| Formula | Space group | Theory | Computed band gap [eV] |
|---|---|---|---|
| Ti2Nb2CN3 | Amm2 | PBEsol | 0.00 |